DFT results

HSE06 on r²SCAN geometries gives an In atom (bonded to 5 O; to 6 O without the defect; 2.58 Å from the defect) at an O vacancy (charge +2; the missing O was bonded to 3 In and 1 Zn; nearest metals In at 2.2 Å, Zn at 2.3 Å, In at 2.4 Å, In at 2.6 Å and Ga at 3.1 Å) in InGaZnO4 in the amorphous phase (remark: such values missed their lab check, which had only other elements; a learned potential made the glass) a quadrupole coupling C_Q of ¹¹⁵In of 172 MHz.